Simulation summary

Within r2SCAN, C15 YIr2 in Fd-3m (r2SCAN structure) is found to have a ballistic conductance per area (across the (001) plane) of 0.311 ×10¹⁵ S/m², a ballistic conductance per area (across the (110) plane) of 0.294 ×10¹⁵ S/m² and a ballistic conductance per area (across the (111) plane) of 0.295 ×10¹⁵ S/m².
AlMgY in P-62m (r2SCAN-optimized geometry) was studied in r2SCAN with spin–orbit coupling, where its ballistic conductance per area (across the (0001) plane) equals 0.150 ×10¹⁵ S/m², its ballistic conductance per area (across the (10-10) plane) equals 0.0842 ×10¹⁵ S/m², its ballistic conductance per area (across the (11-20) plane) equals 0.0812 ×10¹⁵ S/m² and its ballistic conductance per area (across the (10-11) plane) equals 0.135 ×10¹⁵ S/m².